{"compound": "CoPd3", "space_group": "Pm-3m", "system": "(111) surface", "method": "r2SCAN meta-GGA", "r2SCAN molecular adsorption energy of H₂O [eV]": -0.58}
{"compound": "Hf3Au2C2", "space_group": "R-3m", "system": "(0001) surface", "method": "r2SCAN meta-GGA", "r2SCAN molecular adsorption energy of H₂O [eV]": -0.27}
{"compound": "In12 Mg2 P1 Sn10 Te23", "space_group": "Imm2, #44", "system": "(103) slab", "method": "r2SCAN meta-GGA", "r2SCAN molecular adsorption energy of H₂O [eV]": -0.76}
{"compound": "Au4 C6 Nb2 Ta7", "space_group": "P2/m, #10", "system": "(001) slab", "method": "r2SCAN meta-GGA", "r2SCAN molecular adsorption energy of H₂O [eV]": -0.29}
{"compound": "Br2 Cl1 Cs1 Hg1", "space_group": "P4/mmm, #123", "system": "(101) slab", "method": "r2SCAN meta-GGA", "r2SCAN molecular adsorption energy of H₂O [eV]": -0.44}
{"compound": "Mo7 Ni1 S18 Ti2", "space_group": "Cm, #8", "system": "(001) slab", "method": "r2SCAN meta-GGA", "r2SCAN molecular adsorption energy of H₂O [eV]": -1.10}
{"compound": "Hf₂AlN MAX phase", "system": "(101̄0) slab", "method": "r2SCAN meta-GGA", "r2SCAN molecular adsorption energy of H₂O [eV]": -0.86}
{"compound": "In2 N2 Zr3", "space_group": "R3̄m, #166", "system": "(0001) slab", "method": "r2SCAN meta-GGA", "r2SCAN molecular adsorption energy of H₂O [eV]": -0.29}
{"compound": "Co3 Pd2 Ru1", "space_group": "P4mm, #99", "system": "(001) slab", "method": "r2SCAN meta-GGA", "r2SCAN molecular adsorption energy of H₂O [eV]": -0.35}
{"compound": "C4 Ta3 Ti1", "space_group": "Pm3̄m, #221", "system": "(100) slab", "method": "r2SCAN meta-GGA", "r2SCAN molecular adsorption energy of H₂O [eV]": -0.69}
{"compound": "Cu1 Ni1 O2", "space_group": "R3̄m, #166", "system": "(011̄2) slab", "method": "r2SCAN meta-GGA", "r2SCAN molecular adsorption energy of H₂O [eV]": -0.59}